When rutile SnO2 (space group P42/mnm) is calculated with r²SCAN with independent particles and HSE06's gap, at long wavelengths, the static birefringence Δn (IPA) is 0.078 and the independent-particle refractive index in the long-wavelength limit is 1.93. When it is measured, the size of the birefringence is 0.1 (cassiterite, single crystal, at 589 nm, natural mineral) and the refractive index is 2.1.
When SrCu3Sn4O12 (space group Im-3) is calculated with r²SCAN+U with independent particles and r²SCAN+U's gap, at long wavelengths, the static birefringence Δn (IPA) is 0.000 and the independent-particle refractive index in the long-wavelength limit is 2.14.
We ran r²SCAN with independent particles and G0W0's gap, at long wavelengths on Ga2InN3 (space group Cmc2_1) and found that its static birefringence Δn (IPA) is 0.018 and its independent-particle refractive index in the long-wavelength limit is 2.33.
We ran r²SCAN with independent particles and G0W0's gap, at long wavelengths on MgGa2SiN4 (space group Pmn21) and found that its static birefringence Δn (IPA) is 0.014 and its independent-particle refractive index in the long-wavelength limit is 2.05.